Simulation summary

Formula	Symmetry	Case	Functional	Remark	Result
InAlP<sub>2</sub>	P-4m2	point defect Sr<sub>Al</sub>	r2SCAN with HSE06 band edges	this method missed its lab check	max. stable charge state q 0.00 e; lower end of the stable charge-state range -1 e
Zn/Si co-substituted Al<sub>0.67</sub>Sc<sub>0.33</sub>N in the layered hexagonal phase, kept flat, with cation-site fractions of 2.08% and 2.08%, respectively	-	stress-free, one quasi-random Al30Sc16SiZnN48 cell	DFT-r2SCAN	not checked against measurements	lattice constant a 3.434 Å; lattice parameter c 4.288 Å
non-crystalline Ga-Zn oxide of metal composition Ga:Zn = 1:2	-	O atom (bonded to 2 Ga and 2 Zn; to 1 Ga and 2 Zn without the defect; 3.75 Å from the defect) at an O vacancy (charge +2; the missing O was bonded to 1 Ga and 2 Zn; nearest metals Ga at 1.9 Å, Zn at 2.6 Å, Zn at 3.0 Å, Ga at 3.0 Å and Zn at 3.6 Å)	LAK on r2SCAN geometries	such values missed their lab check; a learned potential made the glass	NQCC C_Q for ¹⁷O 2.79 MHz
I abstraction from CH<sub>3</sub>CH<sub>2</sub>I* forming C<sub>2</sub>H<sub>5</sub>* and I* on Mo(110) functionalized with 2.3 acac per nm²	-	1.75 nm² cell, acac: acetylacetonate	r2SCAN+rVV10//rev-vdW-DF2	the same calculation in rev-vdW-DF2 missed its lab check on clean surfaces' barriers; the layer has a lower arrangement that the search missed; any barrier to entering the layer is left out	E<sub>TS</sub> − E(gas-phase reactant) -0.43 eV